When neutral Te_i in PbCdSeTe (No. 1) (relative to the pure elements, supercell of 36 atoms) is calculated with rVV10, the formation enthalpy is 0.69 eV.
When the (010) surface plane of CoIn2 (No. 70) (4.7 Å slab) is calculated with HSE06, the electronic density of states near the Fermi level (within about 0.2 eV) is 0.280 states/eV per atom, the spin polarization near the Fermi level is 10.72 % and the maximum spin magnetic moment on a single atom is 1.917 Bohr magnetons.
When Sc_Ag in φ-AgIn2 (sublattice concentration 1/8) is calculated with r²SCAN, the electronic density of states near the Fermi level (within about 0.4 eV) is 0.419 states/eV per atom.
We ran PBEsol on As_Si (next to 4 Ni) in VNiSi (No. 156) (sublattice concentration 1/12) and found that its electronic density of states near the Fermi level (within about 0.4 eV) is 0.813 states/eV per atom, its spin polarization near the Fermi level is -2.43 %, its total spin moment per cell is 3.214 Bohr magnetons and its maximum spin magnetic moment on a single atom is 0.430 Bohr magnetons.
We ran LDA on the (10-10) surface plane of In6N3PAs2 (No. 157) (5.8 Å slab) (remark: doubtful: it includes the strain energy of another functional's geometry) and found that its γ_surf is 0.61 J/m^2.
When a two-dimensional crystal of W2S3Te (No. 12) (3 layers thick) is calculated with r2SCAN+SOC, the directional harmonic mean hole mass ⟨1/mh*⟩⁻¹ is 0.714 m_e.
We ran SCAN+rVV10 on a (010)-oriented film of RuCuO4 (t_film ≈ 9 Å, surface ∥ parent {100}_tet) and found that its electronic density of states near the Fermi level (within about 0.2 eV) is 0.522 states/eV per atom.
When the (110) surface of Sc3HfCu2 (P4/mmm) (9.0 Å film) is calculated with r²SCAN, the γ_surf is 1.40 J/m^2.
When a neutral Cu interstitial in InGa6P2As5 (Imm2) (28-atom cell, from the pure elements) is calculated with optB88-vdW (remark: doubtful: it includes the strain energy of another functional's geometry), the formation enthalpy is 2.12 eV.
When Zn_Si (site 3 of 5) in 15R-SiC (sublattice concentration 1/35) is calculated with MS1 (remark: doubtful: it includes the strain energy of another functional's geometry), the energy of substitution is 4.73 eV.
We ran r²SCAN on the (111) surface plane of Mg8SiSn3 (No. 221) (3.8 Å slab) and found that its γ_surf is 0.60 J/m^2.
We ran PBEsol on the (10-10) surface of Fe5Sn (P-3m1) (14.2 Å film) and found that its calculated VBM–CBM gap is 0.00 eV.
When hexagonal Pd2Ge is calculated with MACE-MPA-0 (machine-learned potential), the volume per atom is 15.5 Å³/atom.
We ran SevenNet-l3i5 (machine-learned potential) on YLuCu4O8 (No. 82) and found that its bulk elastic modulus is 164 GPa.
When Zr4InC2S (No. 187) is calculated with PBEsol, the calculated VBM–CBM gap is 0.00 eV.
When a sheet of PuOI (P4/nmm) (2 layers) is calculated with rev-vdW-DF2 (remark: doubtful), the calculated VBM–CBM gap is 0.00 eV.